DFT results

compound	system	theory	remark	ν̃_harm [1/cm]
otherwise H-terminated Si(001)-2×1	band of the symmetric C-H stretch of CH3 bonded to Ge (one mode per cell) at the reacting site after the step SiH3CH3(g) → SiH3* + CH3* (at neighbouring atoms of two dimers in one row (bare Ge and bare Ge)), cell area 2.4 nm²	DFT-PBEsol	the product may have lower forms	2959